DFT results

Neutral interstitial La in La2Pt3AuSi4 in P-4m2, tetragonal (periodic cell with 30 atoms) was studied in r²SCAN+rVV10, where its density of states within about 0.4 eV of the Fermi energy equals 0.335 states/eV per atom.

Within r2SCAN, a neutral La vacancy defect in La2Ir4CuAs3 in P-4m2, tetragonal (periodic cell with 30 atoms) is found to have a density of states within about 0.4 eV of the Fermi energy of 0.423 states/eV per atom.

Within HSE06, the (100) surface of CaCu2GeS4 in I-42m (8.7 Å film) is found to have an IP of 5.8 eV.

A neutral F vacancy defect in FrOsF6 in R-3, rhombohedral (periodic cell with 24 atoms) was studied in PBEsol, where its total spin magnetic moment of the cell equals 10 μB.

Ga2AlBAs4 in Cm was studied in PET-OMat-S (machine-learned potential), where its Debye temperature from elastic constants equals 379.5 K.

Within PBEsol, a neutral Hf-on-Ti antisite defect (site 1 of 3) in Ti3Hf2C2N3 in Imm2, orthorhombic (relative to the pure elements, supercell of 50 atoms) is found to have a formation energy E_f of -0.2 eV.

Within r2SCAN, Sc4ZrAg in P4/mmm is found to have a volume per atom of 23 Å^3/atom.

Within r²SCAN+D3(BJ), Sn substituting for Ga (site 1 of 4) in In4Ga4SSe7 in Cm (1 in 8) is found to have an energy of substitution of 1.5 eV.

a (001)-oriented SrLa4Se5 surface in I4/mmm, tetragonal (15.1 Å thick) was studied in r2SCAN, where its mean NN distance equals 3.024 Å, its distance between the top and bottom atomic planes of the slab equals 12.72 Å and its minimum atomic pair distance r_min equals 2.962 Å.

Within optB86b-vdW+SOC, the (001) surface of Np2Se5 in P42/nmc (5.2 Å film) (remark: doubtful: it includes the strain energy of another functional's geometry) is found to have a γ_surf of 0.6 J/m².

A neutral C-on-N antisite defect (site 3 of 3) in HfTi5C3N3 in P4mm, tetragonal (relative to the pure elements, supercell of 48 atoms) was studied in r2SCAN, where its formation energy E_f equals 1.6 eV.

a (100)-oriented WTiSi2 surface in Pmn21, orthorhombic (4.0 Å thick) was studied in r2SCAN, where its workfunction equals 4.6 eV.

Within r2SCAN, LaSc5Rh4 in P4/mmm, tetragonal is found to have a volume per atom of 19 Å^3/atom.

Within vdW-DF-cx, a neutral Ge-on-Al antisite defect in Ca2Zn4AlGe3 in P-4m2, tetragonal (relative to the pure elements, supercell of 40 atoms) (remark: doubtful: it includes the strain energy of another functional's geometry) is found to have a formation energy E_f of 0.1 eV.

Mn2CoPd8 in C2/m, monoclinic was studied in r2SCAN, where its magnetic moment per atom equals 1.1 μB per atom.

Se incorporated on the Te sublattice (site 4 of 6) in Ge3Bi2Te6 in Cm, monoclinic (1 out of 18) was studied in HSE06 (remark: doubtful: it includes the strain energy of another functional's geometry), where its energy of substitution equals -0.3 eV.

Within r2SCAN, Pd5ZnP in P4/mmm, tetragonal is found to have an a-axis length of 3.890 Å and a length of lattice vector c of 6.809 Å.

a (001)-oriented LaAlGe2 surface in Cmcm, orthorhombic (4.7 Å thick) was studied in LDA, where its theoretical band gap Eg equals 0.0 eV.

Within GAM, a (11-20)-oriented ordered Mg0.25Zn0.75Te surface in P3m1, trigonal (8.7 Å thick) is found to have a CBM depth below vacuum of 3.2 eV.

Within r²SCAN+rVV10, a sheet of 2H-NbTe2 in P63/mmc (3 layers) is found to have a density of states within about 0.2 eV of the Fermi energy of 0.934 states/eV per atom.

Within r²SCAN+SOC, the (111) surface of La6In2N in Fm-3m (17.5 Å film) is found to have a density of states within about 0.2 eV of the Fermi energy of 0.964 states/eV per atom.

Cu substituting for Cd in BaCdOSe in P63mc (1 in 8) was studied in PBEsol, where its total spin magnetic moment of the cell equals 1 μB and its maximum local spin moment equals 0.364 μB.

Within r2SCAN, ZnTeO3 in Pnma is found to have a K0 of 82 GPa.

Within r2SCAN, a (10-10)-oriented TaFeGe surface in P-62m, hexagonal (10.7 Å thick) is found to have a density of states within about 0.2 eV of the Fermi energy of 0.603 states/eV per atom, an electron spin polarization in an energy window around EF of -2.58 % and a maximum local spin moment of 2.887 μB.

Within BEEF-vdW, a neutral Fe vacancy defect in FeCo3 in I4/mmm, tetragonal (periodic cell with 32 atoms) is found to have a density of states within about 0.4 eV of the Fermi energy of 1.089 states/eV per atom, an electron spin polarization in an energy window around EF of -61.56 %, a total spin magnetic moment of the cell of 56.73 μB and a maximum local spin moment of 2.576 μB.

A sheet of BiIn3Te6 in P21/m (2 layers) was studied in r²SCAN+D3(BJ), where its mean NN distance equals 2.861 Å, its thickness between the outermost atoms equals 23.27 Å and its average spacing between neighboring layers equals 12.48 Å.

a (110)-oriented BaMgH4 surface in Cmcm, orthorhombic (7.9 Å thick) was studied in r2SCAN, where its IP equals 3.6 eV.

Within PBEsol, a (11-20)-oriented LuCuO2 surface in R-3m, rhombohedral (5.1 Å thick) is found to have a theoretical band gap Eg of 1.4 eV.

The (010) surface of V2Rh3 in Immm (3.6 Å film) was studied in HSE06, where its theoretical band gap Eg equals 0.0 eV.

Within rev-vdW-DF2, Co2Cu2Ni in C2/m, monoclinic is found to have a density of states within about 0.4 eV of the Fermi energy of 1.022 states/eV per atom, an electron spin polarization in an energy window around EF of -64.05 % and a maximum local spin moment of 1.617 μB.

Within LDA, a (110)-oriented Y3CoTe surface in P21/m, monoclinic (10.4 Å thick) is found to have a density of states within about 0.2 eV of the Fermi energy of 0.992 states/eV per atom.

Within HSE06, Al incorporated on the Ge sublattice in Sc3CoIn3Ge2 in P31m, trigonal (1 out of 6) is found to have a density of states within about 0.4 eV of the Fermi energy of 0.264 states/eV per atom.